r2SCAN predicts that an Ir atom occupying a Ga lattice site (Ir_Ga) in CuAu-I GaAlAs₂ (ordered alloy) has a Q_Bader(Ir), q = +2 of -0.19 e and a Q_Bader(Ir), q = +1 of -0.20 e.